BiTaTe4 in P-6m2; PBE+D3(BJ); D_calc 8.788 g cm⁻³; mean NN distance 2.967 Å; lattice parameter a 3.692 Å; c-axis lattice parameter 14.41 Å; mean bond length between the Te site and its 3 nearest neighbours 2.967 Å
ReMoSSe3 in P3m1; PBE+D3(BJ); D_calc 8.092 g cm⁻³; mean NN distance 2.477 Å; lattice parameter a 3.239 Å; c-axis lattice parameter 12.45 Å; mean bond length between the Re site and its 6 nearest neighbours 2.465 Å
L12 Fe3Ge; PBEsol; D_calc 8.568 g cm⁻³; mean NN distance 2.544 Å; lattice parameter a 3.597 Å; mean bond length between the Ge site and its 12 nearest neighbours 2.544 Å [experimental value: a = 3.66 Å (cubic L1_2 (ε1))]
CuNiSe2 in P3m1; PBE; D_calc 5.852 g cm⁻³; mean NN distance 2.336 Å; lattice parameter a 3.720 Å; c-axis lattice parameter 6.635 Å; mean bond length between the Ni site and its 4 nearest neighbours 2.327 Å